With HSE06 ΔSCF on r²SCAN geometries, we obtain for an O atom (of a hydroxyl; neighbours In at 2.18 Å (which has 6 O), In at 2.23 Å (6 O); H at 0.992 Å; 0.99 Å from the defect) at interstitial H (charge -1; as a hydroxyl; nearest metals Zn at 2.6 Å, In at 2.6 Å, In at 2.7 Å, Ga at 3.0 Å and In at 3.4 Å) in amorphous InGaZnO4 (cooled at 270 K/ps) (remark: a learned potential made the glass; metals trap two of the electrons, and in HSE06 such forms are almost never as stable as charge +1; without the cell's charged background, about 0.2 eV higher per unit of positive charge) an O 1s chemical shift in binding energy, referenced to the average of all O sites in the defect-free film of 0.23 eV.
With HSE06 ΔSCF on r²SCAN geometries, we obtain for C on O's site next to interstitial H in alpha-quartz SiO2 (P3221) (charge -1, atom: O with 2 Si at 1.59 to 1.66 Å, 2.9 Å from the defect) (remark: such values missed their lab check) a change in oxygen 1s binding energy from its perfect-crystal value of -1.61 eV.